First-principles data

With r2SCAN, we obtain for LaAsO in P2_1/m, monoclinic a bulk modulus of 46 GPa.

With r2SCAN, we obtain for Ca2LaCu2GaO7 in P1, triclinic a bulk modulus of 124 GPa.

Calculations on Zr4GaGe in I422, tetragonal with r2SCAN yield a bulk modulus of 119 GPa.

Calculations on Ti2MoSi2 in P4/mbm, tetragonal with r2SCAN yield a bulk modulus of 182 GPa.